Q: What does PBEsol on rescaled r2SCAN geometries give for a free-standing (100) nanofilm (thickness 1.07 nm) of cubic Cu [Fm-3m, cubic] (thickness: 6 atomic layers, top-side adsorbate: ordered N at 7.8 atoms/nm², temperature: 300 K, transport direction: [011]) (remark: not checked against measurements)?
A: The width-normalised Sharvin conductance GSh/W is 9.39 G₀/nm, the ballistic conductance per unit area is 0.681 ×10¹⁵ S/m², the ballistic conductance per unit area relative to bulk is 0.575, the σ/σ_bulk (same constant τ) is 0.459 and the ballistic conductance ratio G/G_clean (same crystallographic direction) is 0.595.

Task: estimate the r²SCAN result for a free-standing (100) nanofilm (thickness 1.14 nm) of cubic Rh [Fm-3m, cubic] (thickness: 6 atomic layers, top-side adsorbate: ordered Cl at 6.9 atoms/nm², temperature: 300 K, transport direction: [001]) (remark: not checked against measurements; magnetic here, unlike the bulk, perhaps spuriously; functionals differ widely on its moments).
Answer: width-normalised Sharvin conductance GSh/W 21.0 G₀/nm, ballistic conductance per unit area 1.42 ×10¹⁵ S/m², ballistic conductance per unit area relative to bulk 0.599, σ/σ_bulk (same constant τ) 0.372, percentage of ballistic conductance carried by majority-spin electrons 52 % and ballistic conductance ratio G/G_clean (same crystallographic direction) 0.756

Q: What does PBEsol + non-self-consistent spin-orbit coupling on rescaled r2SCAN geometries give for a free-standing 1.74 nm thick (110) film of TaC [Fm-3m] (11 atomic layers, 300 K, current along [1-10]) (remark: not checked against measurements)?
A: The ballistic conductance per unit width at E − EF = -0.2 eV is 13.7 G₀/nm, the ballistic conductance per unit width at E − EF = -0.1 eV is 13.8 G₀/nm, the ballistic conductance per unit width at E − EF = +0.1 eV is 12.9 G₀/nm and the ballistic conductance per unit width at E − EF = +0.2 eV is 12.4 G₀/nm.

Task: estimate the r²SCAN result for a free-standing (001) nanofilm (thickness 0.55 nm) of orthorhombic ZrSi2 [Cmcm, orthorhombic] (number of atomic layers: 3, T: 300 K, transport axis: [1-10]) (remark: not checked against measurements).
Answer: ballistic conductance per unit width at E − EF = -0.2 eV 3.63 G₀/nm, ballistic conductance per unit width at E − EF = -0.1 eV 3.63 G₀/nm, ballistic conductance per unit width at E − EF = +0.1 eV 3.46 G₀/nm and ballistic conductance per unit width at E − EF = +0.2 eV 3.08 G₀/nm

Task: estimate the PBEsol on rescaled r2SCAN geometries result for a free-standing 3.16 nm thick (010) film of HfSi2 [Cmcm] (21 atomic layers, both faces Si-terminated and cut 2.10 Å above the next Hf layer, 300 K, current along [001]) (remark: not checked against measurements).
Answer: width-normalised Sharvin conductance GSh/W 16.8 G₀/nm, ballistic conductance per unit area 0.413 ×10¹⁵ S/m², ballistic conductance per unit area relative to bulk 0.980 and σ/σ_bulk (same constant τ) 0.893

Task: estimate the PBEsol on rescaled r2SCAN geometries result for a free-standing (001) nanofilm (thickness 1.29 nm) of tetragonal Pt2Si [I4/mmm, tetragonal] (9 atomic planes, both outermost planes Si, [010] transport at 300 K) (remark: not checked against measurements).
Answer: width-normalised Sharvin conductance GSh/W 6.67 G₀/nm, ballistic conductance per unit area 0.402 ×10¹⁵ S/m², ballistic conductance per unit area relative to bulk 0.804 and σ/σ_bulk (same constant τ) 0.511

Q: What does RPBE on rescaled r2SCAN geometries give for a free-standing (10-11) nanofilm (thickness 1.07 nm) of hexagonal VSi2 [P6222, hexagonal] (23 atomic layers, symmetric Si termination, as-cut d12 = 0.60 Å to the subsurface Si layer, T = 300 K, I ∥ [1-210]) (remark: not checked against measurements; functionals differ widely on its moments)?
A: The width-normalised Sharvin conductance GSh/W is 3.58 G₀/nm, the ballistic conductance per unit area is 0.255 ×10¹⁵ S/m², the ballistic conductance per unit area relative to bulk is 0.612 and the σ/σ_bulk (same constant τ) is 0.363.

Q: What does RPBE on rescaled r2SCAN geometries give for a free-standing 1.28 nm thick (100) film of NiSi [Pnma] (20 atomic layers, both faces Si-terminated and cut 0.87 Å above the next Ni layer, with 5.4 Cl atoms/nm² adsorbed in an ordered layer on the top face, 300 K, current along [010]) (remark: not checked against measurements)?
A: The width-normalised Sharvin conductance GSh/W is 7.75 G₀/nm, the ballistic conductance per unit area is 0.462 ×10¹⁵ S/m², the ballistic conductance per unit area relative to bulk is 0.821, the σ/σ_bulk (same constant τ) is 0.503 and the ballistic conductance ratio G/G_clean (same crystallographic direction) is 0.895.

Task: estimate the PBEsol + non-self-consistent spin-orbit coupling on rescaled r2SCAN geometries result for a free-standing 3.15 nm thick (100) film of OsAl [Pm-3m] (21 atomic layers, both faces Al-terminated, 300 K, current along [011]) (remark: not checked against measurements).
Answer: width-normalised Sharvin conductance GSh/W 41.4 G₀/nm, ballistic conductance per unit area 1.02 ×10¹⁵ S/m², ballistic conductance per unit area relative to bulk 0.816 and σ/σ_bulk (same constant τ) 0.782

Task: estimate the RPBE on rescaled r2SCAN geometries result for a free-standing (10-10) nanofilm (thickness 0.78 nm) of hexagonal TaSi2 [P6222, hexagonal] (11 atomic layers, symmetric Si termination, as-cut d12 = 0.66 Å to the subsurface Si layer, T = 300 K, I ∥ [1-210]) (remark: not checked against measurements).
Answer: ballistic conductance per unit width at E − EF = -0.2 eV 4.08 G₀/nm, ballistic conductance per unit width at E − EF = -0.1 eV 2.85 G₀/nm, ballistic conductance per unit width at E − EF = +0.1 eV 2.83 G₀/nm and ballistic conductance per unit width at E − EF = +0.2 eV 2.11 G₀/nm

Q: What does GGA-PBEsol give for a free-standing (111) nanofilm (thickness 1.4 nm) of cubic Ni [Fm-3m, cubic] (number of atomic layers: 7, T: 300 K, transport axis: [1-21]) (remark: not checked against measurements)?
A: The width-normalised Sharvin conductance GSh/W is 27.9 G₀/nm, the ballistic conductance per unit area is 1.54 ×10¹⁵ S/m², the ballistic conductance per unit area relative to bulk is 0.815, the σ/σ_bulk (same constant τ) is 0.825 and the percentage of ballistic conductance carried by majority-spin electrons is 32 %.

Q: What does r²SCAN give for a free-standing (10-11) nanofilm (thickness 0.43 nm) of hexagonal NbSi2 [P6222, hexagonal] (11 atomic layers, symmetric Si termination, as-cut d12 = 0.67 Å to the subsurface Si layer, T = 300 K, I ∥ [11-2-3]) (remark: not checked against measurements; the relaxation wasn't fully converged; magnetic here, unlike the bulk, perhaps spuriously; functionals differ widely on its moments; very sensitive to the Fermi level)?
A: The ballistic conductance per unit width at E − EF = -0.2 eV is 2.09 G₀/nm, the ballistic conductance per unit width at E − EF = -0.1 eV is 1.29 G₀/nm, the ballistic conductance per unit width at E − EF = +0.1 eV is 1.83 G₀/nm and the ballistic conductance per unit width at E − EF = +0.2 eV is 1.98 G₀/nm.

Task: estimate the PBEsol on rescaled r2SCAN geometries result for a free-standing 1.13 nm thick (11-20) film of MoP [P-6m2] (7 atomic layers, with 5.6 N atoms/nm² adsorbed in an ordered layer on the top face, 300 K, current along [0001]) (remark: not checked against measurements; functionals differ widely on its moments).
Answer: ballistic conductance per unit width at E − EF = -0.2 eV 6.05 G₀/nm, ballistic conductance per unit width at E − EF = -0.1 eV 7.46 G₀/nm, ballistic conductance per unit width at E − EF = +0.1 eV 6.36 G₀/nm and ballistic conductance per unit width at E − EF = +0.2 eV 5.64 G₀/nm

Q: What does r²SCAN give for a free-standing (10-10) nanofilm (thickness 0.44 nm) of trigonal Pt2Al3 [P-3m1, trigonal] (4 atomic planes, both outermost planes Al, [1-210] transport at 300 K) (remark: not checked against measurements; very sensitive to the Fermi level)?
A: The width-normalised Sharvin conductance GSh/W is 2.03 G₀/nm, the ballistic conductance per unit area is 0.359 ×10¹⁵ S/m², the ballistic conductance per unit area relative to bulk is 0.742 and the σ/σ_bulk (same constant τ) is 0.438.

Task: estimate the RPBE on rescaled r2SCAN geometries result for a free-standing (100) nanofilm (thickness 1.83 nm) of cubic Al2Sc [Fd-3m, cubic] (19-layer slab, both surfaces Al-terminated, T = 300 K, transport along the higher-conductance in-plane <110> direction) (remark: not checked against measurements).
Answer: width-normalised Sharvin conductance GSh/W 8.36 G₀/nm, ballistic conductance per unit area 0.350 ×10¹⁵ S/m², ballistic conductance per unit area relative to bulk 0.657 and σ/σ_bulk (same constant τ) 0.463

Q: What does r²SCAN give for a free-standing (111) nanofilm (thickness 0.71 nm) of cubic Ag [Fm-3m, cubic] (thickness: 3 atomic layers, top-side adsorbate: ordered N at 6.9 atoms/nm², temperature: 300 K, transport direction: [10-1]) (remark: not checked against measurements; magnetic here, unlike the bulk, perhaps spuriously; the adsorbed layer is unstable against desorbing as molecules)?
A: The ballistic conductance per unit width at E − EF = -0.2 eV is 3.69 G₀/nm, the ballistic conductance per unit width at E − EF = -0.1 eV is 3.73 G₀/nm, the ballistic conductance per unit width at E − EF = +0.1 eV is 3.62 G₀/nm and the ballistic conductance per unit width at E − EF = +0.2 eV is 3.47 G₀/nm.

Task: estimate the r²SCAN result for a free-standing (100) nanofilm (thickness 0.73 nm) of cubic PtAl [P213, cubic] (ordered adsorption of 4.2 H atoms per nm² on the upper surface of a film 6 atomic layers thick, both surfaces ending in Al/Pt and cut 0.92 Å above the next Al/Pt layer, current flow at 300 K along the in-plane <100> direction that conducts better) (remark: not checked against measurements).
Answer: width-normalised Sharvin conductance GSh/W 3.14 G₀/nm, ballistic conductance per unit area 0.333 ×10¹⁵ S/m², ballistic conductance per unit area relative to bulk 1.65, σ/σ_bulk (same constant τ) 1.49 and ballistic conductance ratio G/G_clean (same crystallographic direction) 0.704

Q: What does PBEsol on rescaled r2SCAN geometries give for a free-standing (11-20) nanofilm (thickness 0.85 nm) of hexagonal Al3Ir [P63/mmc, hexagonal] (number of atomic layers: 4, T: 300 K, transport axis: [0001]) (remark: not checked against measurements)?
A: The width-normalised Sharvin conductance GSh/W is 3.14 G₀/nm, the ballistic conductance per unit area is 0.285 ×10¹⁵ S/m², the ballistic conductance per unit area relative to bulk is 0.727 and the σ/σ_bulk (same constant τ) is 0.530.

Task: estimate the RPBE on rescaled r2SCAN geometries result for a free-standing (10-10) nanofilm (thickness 0.44 nm) of trigonal Pd2Al3 [P-3m1, trigonal] (4 atomic planes, both outermost planes Al, [0001] transport at 300 K) (remark: not checked against measurements).
Answer: width-normalised Sharvin conductance GSh/W 1.33 G₀/nm, ballistic conductance per unit area 0.231 ×10¹⁵ S/m², ballistic conductance per unit area relative to bulk 0.507 and σ/σ_bulk (same constant τ) 0.238

Q: What does r²SCAN give for a free-standing (110) nanofilm (thickness 0.66 nm) of tetragonal Os2Al3 [I4/mmm, tetragonal] (number of atomic layers: 3, T: 300 K, transport axis: [1-10]) (remark: not checked against measurements)?
A: The width-normalised Sharvin conductance GSh/W is 6.95 G₀/nm, the ballistic conductance per unit area is 0.818 ×10¹⁵ S/m², the ballistic conductance per unit area relative to bulk is 1.47 and the σ/σ_bulk (same constant τ) is 0.912.

Task: estimate the PBEsol on rescaled r2SCAN geometries result for a free-standing (100) nanofilm (thickness 1.75 nm) of cubic CoSi [P213, cubic] (32 atomic layers, Co/Si termination on both surfaces, each cut 0.87 Å above the next Co/Si layer, ordered O adlayer on the top surface at 5.2 atoms/nm², T = 300 K, transport along the lower-conductance in-plane <100> direction) (remark: not checked against measurements).
Answer: width-normalised Sharvin conductance GSh/W 4.76 G₀/nm, ballistic conductance per unit area 0.210 ×10¹⁵ S/m², ballistic conductance per unit area relative to bulk 2.78, σ/σ_bulk (same constant τ) 2.08 and percentage of ballistic conductance carried by majority-spin electrons 48 %

Task: estimate the PBEsol on rescaled r2SCAN geometries result for a free-standing (110) nanofilm (thickness 3.11 nm) of tetragonal CuAl2 [I4/mcm, tetragonal] (29-layer slab, Al-terminated on both sides, outermost Al–Al interlayer spacing 1.35 Å before relaxation, ordered H adlayer on the top surface at 4.9 atoms/nm², transport along [001] at 300 K) (remark: not checked against measurements).
Answer: ballistic conductance per unit width at E − EF = -0.2 eV 29.0 G₀/nm, ballistic conductance per unit width at E − EF = -0.1 eV 31.2 G₀/nm, ballistic conductance per unit width at E − EF = +0.1 eV 29.3 G₀/nm and ballistic conductance per unit width at E − EF = +0.2 eV 28.5 G₀/nm

Task: estimate the r²SCAN result for a free-standing 2.88 nm thick (101) film of Al3Ti [I4/mmm] (D022 structure, 33 atomic layers, both faces Al-terminated and cut 0.87 Å above the next Al layer, 300 K, current along [010]) (remark: not checked against measurements).
Answer: width-normalised Sharvin conductance GSh/W 16.5 G₀/nm, ballistic conductance per unit area 0.445 ×10¹⁵ S/m², ballistic conductance per unit area relative to bulk 0.808 and σ/σ_bulk (same constant τ) 0.677

Task: estimate the PBEsol + non-self-consistent spin-orbit coupling on rescaled r2SCAN geometries result for a free-standing (0001) nanofilm (thickness 4.02 nm) of hexagonal Re [P63/mmc, hexagonal] (number of atomic layers: 18, T: 300 K, transport axis: [11-20]) (remark: not checked against measurements; a lower magnetic state may have been missed).
Answer: ballistic conductance per unit width at E − EF = -0.2 eV 60.1 G₀/nm, ballistic conductance per unit width at E − EF = -0.1 eV 53.6 G₀/nm, ballistic conductance per unit width at E − EF = +0.1 eV 46.7 G₀/nm and ballistic conductance per unit width at E − EF = +0.2 eV 46.2 G₀/nm